Computed values

With PBE0-D3(BJ)//ωB97X-D3(BJ), we obtain for gaseous SrBr (name: strontium monobromide) (remark: not checked against measurements) a vertical ionization energy of 5.64 eV, an adiabatic ionization energy of 5.60 eV, a vertical electron affinity of 1.09 eV, an adiabatic electron affinity of 1.15 eV and an anion vertical detachment energy of 1.16 eV.
Calculations on the dissociation of adsorbed CH₃O into adsorbed HCHO and adsorbed H on the Ru/Si-terminated (110) surface of CsCl-type RuSi with RPBE//rev-vdW-DF2 (remark: not checked against measurements) yield a reaction energy (each species adsorbed separately) of 0.76 eV.
Calculations on tetrakis(dimethylamido)hafnium adsorbed on a full inhibitor layer of butanethiol (bound by BuSH + OH* → C4H9S* + H2O; 3.0 per nm²), less one molecule per cell, on monoclinic ZrO₂(-111), hydroxylated (4.5 bridging OH per nm²) (1.33 nm² of surface per supercell) with transition-state theory on optB88-vdW//r²SCAN+rVV10 (remark: not checked against measurements; with estimated vibrations) yield a Arrhenius activation energy of molecular desorption (250 °C) of 1.44 eV, a log10 of the rate constant of molecular desorption in s⁻¹ (150 °C) of 7.9 and a log10 of the rate constant of molecular desorption in s⁻¹ (250 °C) of 11.2.
With transition-state theory on rev-vdW-DF2//r²SCAN+rVV10, we obtain for the reaction O-H* + In(NMe2)3 → O-In(NMe2)2* + HNMe2 (first ligand exchange) on hydroxylated wurtzite ZnO(0001), with 5.6 bridging OH per nm² (1.08 nm² cell) (remark: r2SCAN+rVV10 missed its lab check on barriers; the polar slab has an unscreened field; the products lie above the transition state) a log10 of the rate constant of crossing the barrier in s⁻¹ (from the adsorbed state, 100 °C) of 9.7, a log10 of the rate constant of crossing the barrier in s⁻¹ (from the adsorbed state, 200 °C) of 10.4, a log10 of the rate constant of crossing the barrier in s⁻¹ (from the adsorbed state, 300 °C) of 10.9 and a log10 of the rate constant of crossing the barrier in s⁻¹ (from the adsorbed state, 400 °C) of 11.2.
Calculations on the reaction AsH2C(CH3)3(g) → AsHC(CH3)3* + H* (dissociative adsorption; AsHC(CH3)3 goes to the In atom and H to the P atom) at two top atoms that surface each other across a trough (bare In and bare P) on clean InP(110) (1.47 nm² cell) with r²SCAN+rVV10 yield a zero-point correction to the activation barrier (from the adsorbed state) of -0.10 eV, a zero-point correction to the transition-state energy (relative to the separated reactants) of -0.09 eV, a zero-point correction to the adsorption energy before reaction of 0.01 eV and a zero-point correction to the reaction energy (from the separated reactants to the product) of 0.00 eV.
Calculations on a Si atom (bonded to 4 Cl, and to Ir of the surface) of intact adsorbed SiCl4 on bare Ir(111) surface (adsorbate coverage of 0.98 per nm²) with r²SCAN on r²SCAN+rVV10 geometries (remark: at best metastable, as a reacted form is lower) yield a Bader charge of Si (ground state) of 2.12 e, a Bader charge of Si (with the core hole, counting its charge) of 1.24 e and an adsorbate's gain of Bader electrons with the core hole (which overstates the charge transfer) of 1.16.
Calculations on the Ni(Si) defect in 4H-SiC (4H polytype, charge 0, spin 1, on the hexagonal site of Si, about Cs symmetry, nucleus: Si with 4 C at 1.88 to 1.89 Å, 3.1 Å from the atom with the most spin, mean of 2 alike) with DFT-HSE06 yield a net spin on the atom (in its Voronoi cell) of 0.013 electrons, a net s spin on the atom (in its PAW sphere) of 0.002 electrons, a net p spin on the atom (in its PAW sphere) of 0.004 electrons and a net d spin on the atom (in its PAW sphere) of 0.002 electrons.
Calculations on an O atom (bonded to 2 In and 2 Zn at 1.96 to 2.21 Å) in amorphous multicomponent oxide with In, Ga and Zn cations in a mole ratio of 5:1:6 (quenched sample no. 1, free of defects) with r²SCAN with semicore states (remark: such values missed their lab check; a learned potential made the glass) yield a quadrupole coupling C_Q of ¹⁷O of -1.84 MHz.
With DFT-r2SCAN, we obtain for Hf₀.₅Zr₀.₅O₂ in the polar orthorhombic Pca2_1 structure doped with Ge at 3.12% of cation sites and containing uncompensated O vacancies at 3.12% of O sites (zero stress, single Zr₁₆Hf₁₅GeO₆₂ SQS cell, homogeneous polarization switching with polar and spacer layers interchanged) (remark: not checked against measurements) an energy of the reversed state relative to the start, with the dopants left in place of -0.6 meV per formula unit and a spontaneous polarization (half the charge switched along c) of 47.7 μC/cm².
Calculations on the reaction O-[C6H11]* + MoCl5 → O-MoCl4* + [C6H11]Cl at a full inhibitor layer of 3-hexyne (bound by hexyne + H* → C6H11*; 2.7 per nm²) on amorphous MoO3 with 4.1 OH per nm² (a model of molybdenum's native oxide) (1.46 nm² cell) with r²SCAN+rVV10 (remark: not checked against measurements; one patch of a glass that a learned potential made) yield a reaction energy (from the separated reactants to the adsorbed products) of -0.50 eV and a reaction energy (from the separated reactants to the separated products) of 0.00 eV.
Calculations on P42/nmc tetragonal HfO₂, Sr on 3.12% of cation sites, compensating O vacancies on 1.56% of O sites (zero external stress, random alloy modelled by one Hf₃₁SrO₆₃ SQS) with DFT-r2SCAN (remark: the same calculation in r2SCAN+rVV10 missed its lab check; the tetragonal cell is distorted, and is tetragonal only on average) yield an energy relative to the polar Pca21 phase of 43.6 meV per formula unit.
With DFT-r2SCAN, we obtain for an O atom (bonded to 2 In, 1 Ga and 1 Zn; 3.66 Å from the defect) at an O vacancy (charge +2; the missing O was bonded to 2 In and 1 Ga; nearest metals In at 2.4 Å, Ga at 2.5 Å, In at 2.6 Å, Ga at 3.2 Å and In at 3.4 Å) in a-InGaZnO₄ (low density, 5.24 g/cc) (remark: not checked against measurements; a learned potential made the glass; without the cell's charged background, about 0.2 eV higher per unit of positive charge; with the core hole its sign may differ) an initial-state O 1s binding-energy shift (relative to its element's mean in the defect-free film) of 0.51 eV and an initial-state O 1s binding-energy shift (relative to the same atom without the defect) of -0.01 eV.
With r²SCAN+rVV10, we obtain for Si(OEt)4 adsorbed on fluorinated monoclinic HfO2(-111), with 18.3 F per nm² (coverage 0.76 per nm², intact) (remark: the surface is metastable, as it has a lower form; a bond of the surface opens) a deformation energy of the surface of 2.03 eV, a deformation energy of the adsorbate of 0.55 eV, an interaction energy of the deformed adsorbate and surface of -4.41 eV and a nonlocal dispersion term of the adsorption energy of -0.36 eV.
With scalar-relativistic r²SCAN, we obtain for an isolated neutral Mn–Pb atom pair (lowest-lying electronic state obtained) an energy of the next electron configuration found above the lowest (1.2 Å apart) of 0.28 eV, an energy of the next electron configuration found above the lowest (1.3 Å apart) of 0.02 eV, an energy of the next electron configuration found above the lowest (1.4 Å apart) of 0.26 eV, an energy of the next electron configuration found above the lowest (1.5 Å apart) of 0.01 eV, an energy of the next electron configuration found above the lowest (1.6 Å apart) of 0.06 eV and an energy of the next electron configuration found above the lowest (1.8 Å apart) of 0.36 eV.
With transition-state theory on r²SCAN+rVV10 (no better than guessing on published processes), we obtain for the initial uptake of Mo(C6H6)2 with no inhibitor on Cu2O(100) with 5.6 bridging OH per nm² (a model of copper's native oxide) versus amorphous SiO2 with 4.1 OH per nm² (precursor at 10 Pa) (remark: this method missed its lab check on sticking probabilities; first steps on ideal surfaces, not a film's selectivity; one patch of a glass that a learned potential made; the limits are for a further step that takes 1 s or no time; the slab has a lower form; this approach missed its lab check on selectivity; uptake on SiO2 may be too low; uptake on oxidised Cu may be too low) a lower limit of log10 of the uptake rate on oxidised Cu over that on SiO2 (150 °C) of -6.7, a lower limit of log10 of the uptake rate on oxidised Cu over that on SiO2 (250 °C) of -5.2, a lower limit of log10 of the uptake rate on oxidised Cu over that on SiO2 (350 °C) of -4.4, a upper limit of log10 of the uptake rate on oxidised Cu over that on SiO2 (150 °C) of -1.5, a upper limit of log10 of the uptake rate on oxidised Cu over that on SiO2 (250 °C) of 1.6 and a upper limit of log10 of the uptake rate on oxidised Cu over that on SiO2 (350 °C) of 3.7.
Calculations on gaseous InH2F⁺ (doublet, rearranged, cation of: fluorodihydridoindium) with ωB97X-D3(BJ) yield a highest Hirshfeld spin population on one H atom of 0.34 and a Hirshfeld spin population on the F atom of 0.01.
Calculations on the etch step *MoOCl + *Cl → MoOCl2(g) (the Mo is an adatom, and takes Cl from the terrace) on Mo(110) + 5.4 Cl nm⁻² (terrace) (periodic surface cell, 1.12 nm² in area) with rev-vdW-DF2//r²SCAN+rVV10 (remark: not checked against measurements; the open-shell product is less sure) yield an overall barrier (largest rise from any state to a later one, desorption included) of 4.73 eV.
With DLPNO-CCSD(T)/CBS//B3LYP-D4 plus ωB97M-V/SMD solvation, we obtain for the aqueous reaction H2O + Si(OH)3(C(SiH3)3) → Si(OH)4 + SiH3(CH(SiH3)2) (undissociated molecules at 1 mol/L in pure water, no explicit solvent) (remark: checked against only a few measurements) a Gibbs energy of reaction at 25 °C of -89.4 kJ/mol.
Calculations on Cu on Al's site in Ni2Al3 (space group P-3m1) (the 2d Al site) with RPBE (remark: not checked against measurements) yield a formation energy relative to that of Cu's most stable site (extreme Ni-rich limit, where a native defect costs no energy) of 0.59 eV, a formation energy relative to that of Cu's most stable site (extreme Al-rich limit, where a native defect costs no energy) of 1.93 eV and a formation energy relative to that of Cu's most stable site (chemical potentials midway between their two extremes) of 1.19 eV.
With scalar-relativistic MP2, we obtain for an isolated neutral Sn–W atom pair (lowest-energy state found, with respect to the isolated atoms) (remark: not checked against measurements; lacks spin-orbit coupling, which matters here) an interaction energy (1.1 Å apart) of 181.3 eV, an interaction energy (1.2 Å apart) of 118.8 eV, an interaction energy (1.3 Å apart) of 78.16 eV, an interaction energy (1.4 Å apart) of 51.21 eV, an interaction energy (1.5 Å apart) of 33.14 eV and an interaction energy (1.6 Å apart) of 21.26 eV.
With r²SCAN+rVV10, we obtain for the reaction Al-O + H2O → Al-OH + H-O of one molecule with one Al-O bond in vitreous Al₂O₃ (bond selected as typical, Al–O distance 1.95 Å, first shell of 5 O for the attacked Al and 3 Al for the leaving O, Al–O–Al angles involving the bond 98°, 121°) (remark: a learned potential made the glass; other bonds change too; includes a lasting rearrangement of the glass) a zero-point correction to the energy of the molecule beside the bond before it reacts (relative to the free gas and the empty glass) of 0.15 eV and a zero-point correction to the reaction energy (from the free gas and the empty glass) of 0.16 eV.
Calculations on BuPO3H2 adsorbed on bare TiN(100) (coverage 0.56 per nm², reacted: split into C4H10PO3 (on Ti) and H (on Ti), 1 O-H bond opened) with r²SCAN+rVV10 (remark: this method missed its lab check; other products may be lower) yield a reactive adsorption energy from the gas (negative if exothermic) of -3.46 eV.
Calculations on the Moᵢ defect in wurtzite AlN (μ_i = μ_i(pure element) for every species) with DFT-HSE06 (remark: a lower state may be missing; the guest may have taken a host atom's site; a hybrid suits this metal reservoir poorly; not checked against measurements) yield a formation energy with Fermi level at valence band top (charge +4) of 0.85 eV.
Calculations on Zn_Al substitution at the Σ3 (112)[1-10] STGB in CsCl-type RuAl (solute coverage of 2.29 nm⁻²) with r²SCAN + Landauer transport (remark: this method missed its lab check on pure metals' clean boundaries; may not be converged) yield a specific resistance added to the clean boundary's of 0.039 fΩ m², a specific resistance of 0.694 fΩ m², a mean electron reflection probability of 48.7 % and a Landauer conductance per area of 0.7019 ×10¹⁵ S/m².